First-principles data

InAlP<sub>2</sub> (P-4m2, tetragonal), Zr at the In position (Zr<sub>In</sub>); r2SCAN with HSE06 band edges + a polaron self-interaction correction (remark: this method missed its lab check on levels); zero-phonon line for hole capture in charge state 0 1.43 eV; structural relaxation energy after a defect of charge 0 captures a hole 0.15 eV; avg. phonon energy (h⁺ capture at q = 0) 40 meV; lower bound on the HR factor for hole capture at charge 0 3.6; classical hole capture barrier (q = 0) 2.80 eV; full width at half maximum of the emission band at 300 K for hole capture at charge 0 0.22 eV
MgZn<sub>3</sub>Se<sub>4</sub> (P-43m, cubic), Ti at the Mg position (Ti<sub>Mg</sub>), ordered phase of the alloy; DD-RSH-CAM (remark: this method missed its lab check on levels); zero-phonon line for hole capture in charge state 0 1.75 eV; structural relaxation energy after a defect of charge 0 captures a hole 0.39 eV; avg. phonon energy (h⁺ capture at q = 0) 25 meV; lower bound on the HR factor for hole capture at charge 0 15.8; classical hole capture barrier (q = 0) 1.18 eV; PL band maximum ħω_max for radiative capture of a VBM hole in charge state 0 1.36 eV
HfSiO<sub>4</sub> (I4<sub>1</sub>/amd, tetragonal), Nb at the Si position (Nb<sub>Si</sub>); DD-RSH-CAM (remark: this method missed its lab check on levels); zero-phonon line for hole capture in charge state 0 5.72 eV; structural relaxation energy after a defect of charge 0 captures a hole 1.33 eV; avg. phonon energy (h⁺ capture at q = 0) 88 meV; lower bound on the HR factor for hole capture at charge 0 15.2; classical hole capture barrier (q = 0) 3.63 eV; PL band maximum ħω_max for radiative capture of a VBM hole in charge state 0 4.39 eV
stibnite Sb<sub>2</sub>S<sub>3</sub> (Pnma, orthorhombic), Ta at the Sb position (Ta<sub>Sb</sub>), at the 4c position, 5 × S at ⟨d⟩ = 2.70 Å; r2SCAN+rVV10 with HSE06 band edges (remark: a lower state may be missing); zero-phonon line for hole capture in charge state +1 1.37 eV; structural relaxation energy after a defect of charge +1 captures a hole 0.31 eV; avg. phonon energy (h⁺ capture at q = +1) 23 meV; lower bound on the HR factor for hole capture at charge +1 13.6; classical hole capture barrier (q = +1) 0.91 eV; full width at half maximum of the emission band at 300 K for hole capture at charge +1 0.31 eV
B-Nb2O5 (C2/c), Sr on Nb's site; DD-RSH-CAM; ZPL (e⁻ capture at q = 0) 2.45 eV; relaxation energy for electron capture in charge state 0 1.49 eV; average phonon energy ⟨ħω⟩ for electron trapping at a defect of charge 0 94 meV; lower limit on the Huang–Rhys factor for electron capture by a center of charge 0 15.9; classical barrier height E<sub>b</sub> for radiationless electron capture at defect charge 0 0.15 eV; photoluminescence peak energy for radiative recombination of a conduction-band electron with the defect in charge state 0 0.96 eV
Pb<sub>2</sub>ZrTiO<sub>6</sub> (R3m, rhombohedral), Pd at the Pb position (Pd<sub>Pb</sub>), Wyckoff 3a site, 9-fold coordinated by O, mean neighbour distance 2.77 Å; DD-RSH-CAM (remark: a lower state may be missing); zero-phonon line for hole capture in charge state -1 2.55 eV; structural relaxation energy after a defect of charge -1 captures a hole 1.54 eV; avg. phonon energy (h⁺ capture at q = -1) 53 meV; classical hole capture barrier (q = -1) 0.17 eV; PL band maximum ħω_max for radiative capture of a VBM hole in charge state -1 1.02 eV; full width at half maximum of the emission band at 300 K for hole capture at charge -1 0.76 eV
Ga<sub>7</sub>AlAs<sub>8</sub> (F-43m, cubic), Sb at the Ga position (Sb<sub>Ga</sub>), atomically ordered alloy, substitution at the 4a Wyckoff site, 4 neighbouring As atoms, average site–As distance 2.46 Å; r2SCAN with HSE06 band edges; ZPL (e⁻ capture at q = +2) 0.77 eV; relaxation energy for electron capture in charge state +2 0.20 eV; average phonon energy ⟨ħω⟩ for electron trapping at a defect of charge +2 21 meV; lower limit on the Huang–Rhys factor for electron capture by a center of charge +2 9.3; classical barrier height E<sub>b</sub> for radiationless electron capture at defect charge +2 0.42 eV; emission bandwidth at 300 K for electron capture by a center of charge +2 0.24 eV
rhombohedral LaAlO3 (R-3c), Ti on La's site; hybrid DFT (HSE06) (remark: this method missed its lab check on levels); ZPL (e⁻ capture at q = +1) 3.00 eV; relaxation energy for electron capture in charge state +1 1.32 eV; average phonon energy ⟨ħω⟩ for electron trapping at a defect of charge +1 73 meV; lower limit on the Huang–Rhys factor for electron capture by a center of charge +1 18.1; classical barrier height E<sub>b</sub> for radiationless electron capture at defect charge +1 0.54 eV; photoluminescence peak energy for radiative recombination of a conduction-band electron with the defect in charge state +1 1.68 eV
HfO<sub>2</sub> (Pca2<sub>1</sub>, orthorhombic), interstitial Fe (Fe<sub>i</sub>); DD-RSH-CAM (remark: a lower state may be missing; this method missed its lab check on levels); ZPL (e⁻ capture at q = +3) 4.00 eV; relaxation energy for electron capture in charge state +3 1.23 eV; average phonon energy ⟨ħω⟩ for electron trapping at a defect of charge +3 70 meV; lower limit on the Huang–Rhys factor for electron capture by a center of charge +3 17.5; classical barrier height E<sub>b</sub> for radiationless electron capture at defect charge +3 1.56 eV; photoluminescence peak energy for radiative recombination of a conduction-band electron with the defect in charge state +3 2.77 eV